DFT results

Compound & Space group & System & Theory & Remark & Result \\
\hline
Ag2CO3 & P21/m & interstitial Ag, in equilibrium with the phases into which the crystal would decompose & r2SCAN with HSE06 band edges & further charges may be stable & formation energy with Fermi level at valence band top (charge +1) 0.80 eV \\
Al$_{2}$Cs$_{3}$Sb$_{3}$ & P2$_{1}$/m & Al self-interstitial, under the most favorable growth conditions for the defect & r2SCAN+rVV10 with HSE06 band edges & - & formation energy with Fermi level at valence band top (charge -1) 3.56 eV \\
Li$_{2}$HfO$_{3}$ (lithium hafnate) & C2/c & Hf-on-Li antisite, 4e site, x = 0, y = 0.24, z = 0.25, in the growth limit that most favours the defect & r2SCAN with HSE06 band edges & further charges may be stable & formation energy with Fermi level at valence band top (charge +3) -12.22 eV; formation energy with Fermi level at valence band top (charge +2) -7.32 eV; formation energy with Fermi level at valence band top (charge +1) -2.50 eV \\
K$_{2}$Rb$_{2}$OI$_{2}$ & I4/mmm & I-on-O antisite, under the most favorable growth conditions for the defect & r2SCAN+rVV10 with HSE06 band edges & further charges may be stable & formation energy with Fermi level at valence band top (charge +1) 0.05 eV; formation energy with Fermi level at valence band top (charge 0) 2.35 eV \\